Computed values

Q: What does GGA-PBEsol give for Cu replacing Al in Al3Sc (scandium trialuminide) in Pm-3m, No. 221 (remark: not checked against measurements)?
A: The ΔEf relative to the most stable Cu site (Al-rich limit set by E_f = 0 for a native defect) is 0.05 eV, the ΔEf relative to the most stable Cu site (Sc-rich limit set by E_f = 0 for a native defect) is 0.00 eV and the ΔEf relative to the most stable Cu site (midpoint chemical potentials) is 0.00 eV.

Q: What does DD-PBE0 on HSE06 geometries give for Sb on Al's site in α-Al2O3 in R-3c (charge -1, spin 1/2, about C3 symmetry, nucleus: Al with 6 O at 1.80 to 1.99 Å, 3.94 Å from the atom with the most spin, mean of 3 alike)?
A: The ²⁷Al CQ is -5.35 MHz and the local spin population from Voronoi analysis is 0.001 electrons.

Task: estimate the PBEsol (partly with r2SCAN force constants) + T-matrix and Boltzmann transport result for F on As's site in zinc-blende GaAs in F-43m (neutral, F relaxed off the site, like an interstitial beside a vacancy, 1e20 defects/cm³) (remark: the same calculation in r2SCAN missed its lab check).
Answer: avg. phonon-defect scattering rate (ΔM only, f = 0.5 THz) 0.0084 ns⁻¹, avg. phonon-defect scattering rate (ΔM only, f = 1 THz) 0.15 ns⁻¹, avg. phonon-defect scattering rate (ΔM only, f = 1.5 THz) 1.0 ns⁻¹, avg. phonon-defect scattering rate (ΔM only, f = 2 THz) 5.2 ns⁻¹, avg. phonon-defect scattering rate (ΔM only, f = 3 THz) 21 ns⁻¹ and avg. phonon-defect scattering rate (ΔM only, f = 4 THz) 5.9 ns⁻¹

Q: What does CCSD(T)//ωB97X-D3(BJ) give for the gas-phase dissociative electron attachment e⁻ + MoBr(CO)2 → Mo(CO)2 + Br⁻ (remark: not checked against measurements; a ground state's spin is unsure)?
A: The thermochemical threshold Eth(0 K) is 0.46 eV.

Q: What does rev-vdW-DF2 give for the reaction Ir(CH2CHCHCH2)* → Ir(CH2CHCCH2)* + H* on Ir(111)?
A: The carbon-hydrogen distance in the activated complex (bond being broken) is 1.45 Å, the rigid-slab imaginary frequency at the first-order saddle point, given as a positive number is 570 1/cm, the Q_ads^TS (Bader, net) is -0.12 e and the ZPE correction to the forward barrier is -0.17 eV.

Q: What does PW6B95-D3(BJ)//ωB97X-D3(BJ) (ωB97X-V for some structures) give for the gas-phase reaction MoOF4 + Si(OH)(NH2)3 → MoO(OSi(NH2)3)F3 + HF (second reactant: a molecular model of a silanol on nitride; surface modeled: silicon nitride) (remark: not checked against measurements; the new group bends back onto the metal, which a surface may not allow)?
A: The ΔH of reaction at 298 K is -48.7 kJ/mol.

Q: What does r2SCAN-D4//ωB97X-D3(BJ) give for the gas-phase dissociative electron attachment e⁻ + GeMe3(NCO) → GeMe3 + NCO⁻ (remark: not checked against measurements)?
A: The thermochemical threshold Eth(0 K) is 1.02 eV.

Task: estimate the r2SCAN+rVV10 result for In-substituted wurtzite GaN (33.3% cation-site substitution) ((0001) epitaxial film, biaxial strain of -2%, alloy modelled by one Ga32In16N48 SQS, spatially uniform P reversal passing through hexagonal BN-like layers) (remark: not checked against measurements).
Answer: polarisation switching barrier 610.9 meV per formula unit, total energy change on polarization reversal with the dopant configuration frozen 0.2 meV per formula unit and spontaneous polarization Ps (half the switched charge along c) 132.6 μC/cm2

Task: estimate the RPBE//rev-vdW-DF2 result for CH3CH(CH3)NCHCNC(CH2)CH2* + O* -> CH3CH(CH2)NCHCNC(CH2)CH2* + OH* on Ni (111) (remark: not checked against measurements).
Answer: ΔE_rxn (species adsorbed separately) 0.71 eV

Q: What does r2SCAN on r2SCAN+rVV10 geometries give for the adsorbed product of the step O-H* + HfCl4 → O-HfCl3* + HCl on GaN(0001) with 0.75 ML OH and 0.25 ML H2O together capping every top Ga atom (adsorption density 0.95 nm⁻²) (remark: the slab has an unscreened polarization field; the surface is metastable, as it has a lower form; the product may have lower forms)?
A: The ΔE_vac relative to the adsorbate-free surface is 1.32 eV.

Task: estimate the PBEsol ΔSCF on r2SCAN geometries result for a pair made of a H interstitial and an Al-site vacancy in wurtzite aluminum nitride in P6_3mc, No. 186 (charge -2, atom: Al with 4 N at 1.79 to 1.91 Å, 3.1 Å from the defect) (remark: such values missed their lab check, which had only other elements).
Answer: EB(Al 2p) − EB(Al 2p, perfect crystal) -1.32 eV

Q: What does transition-state theory on ωB97M-V//r2SCAN+rVV10 give for the reaction O-H* + HfCl4 → O-HfCl3* + HCl at a full inhibitor layer of iodoethane (bound by EtI → C2H5* + I*; 1.7 per nm²), less one molecule per cell, on a-HfO2 slab with 6.7 surface OH per nm² (1.19 nm² surface unit cell, gas-phase pressure of 10 Pa) (remark: not checked against measurements; one patch of a glass that a learned potential made; with estimated vibrations)?
A: The Arrhenius activation energy referenced to the adsorbed state at 250 °C is 1.66 eV, the lg(k/s⁻¹) for the reaction starting from the adsorbed state, 250 °C is -2.9, the base-10 logarithm of the reverse rate coefficient in s⁻¹ at 250 °C is 4.5, the Ea for desorption of the gaseous product (Arrhenius, 250 °C) is 0.45 eV, the 250 °C desorption rate constant of the gaseous product, as log10(k/s⁻¹) is 9.9 and the log10 of the reaction probability at 250 °C is 0.0.

Q: What does PBEsol on r2SCAN+rVV10 geometries give for perovskite SrTiO3 with 1 Ca for Sr in 8 formula units (stress-free, space group P1, pseudocubic axes a ≤ b ≤ c) (remark: not checked against measurements)?
A: The mean Born effective charge Z*aa of Sr is 2.52 e, the bb component of the Born effective charge tensor averaged over Sr sites is 2.52 e, the mean strontium Born dynamical charge along c is 2.56 e, the mean Born effective charge Z*aa of Ca is 2.48 e, the bb component of the Born effective charge tensor averaged over Ca sites is 2.48 e and the mean calcium Born dynamical charge along c is 2.67 e.

Task: estimate the r²SCAN result for a Zn atom (bonded to 4 O; to 3 O without the defect; 3.06 Å from the defect) at an O vacancy (charge 0; the missing O was bonded to 3 In and 1 Ga; nearest metals Ga at 1.7 Å, In at 2.2 Å, In at 2.5 Å, In at 2.6 Å and Zn at 3.1 Å) in amorphous InGaZnO_x (In/Ga/Zn molar ratio 1/3/2) (remark: not checked against measurements; a learned potential made the glass; with the core hole its sign may differ).
Answer: initial-state Zn 1s core-level binding energy shift relative to the Zn average in the defect-free film 0.35 eV and Zn 1s binding energy shift without final-state effects, relative to the same atom in the absence of the defect -0.24 eV

Q: What does r2SCAN on r2SCAN+rVV10 geometries give for the reaction Si-H + H2S → Si-SH + H2 of one molecule with one Si-H bond in amorphous SiCN:H with a hydrogen content of 39 at.% (simulation cell Si36N22C28H54) (at one 1.49 Å bond picked as typical, with the attacked Si bonded to H at 1.49, N at 1.74, N at 1.75 and C at 1.88 Å, and the leaving H to 1 Si) (remark: barely checked against measurements; the glass is a bond-switching model; probably about 0.2 eV too low, to judge by coupled cluster on molecules)?
A: The ETS (vs. free gas + empty glass) is 2.25 eV and the reaction barrier measured from the molecule's most stable state beside the bond is 2.16 eV.

Task: estimate the HSE06 ΔSCF result for a Si atom (bonded to 3 O at 1.63 to 1.65 Å and 1 Si at 2.47 Å; 1.4 Å from the defect's centre; 5.9 Å into the amorphous SiO2 from the interface) at an O vacancy (charge 0; 5.6 Å into the amorphous SiO2 from the interface) in a stack of SiO2 on Si0.75Ge0.25(001) strained to Si (remark: atoms' shifts narrowly missed their lab check; one small model of the interface; the alloy is an ordered stand-in; the frozen core made Si's shifts 12% too large in test molecules).
Answer: Si 2p binding energy shift with respect to the same atom without the defect -0.57 eV